First-principles data

Formula; Space group; Theory; Total magnetic moment per atom [Bohr magnetons per atom]
ScMgGe2; Cmcm; r2SCAN; 0.00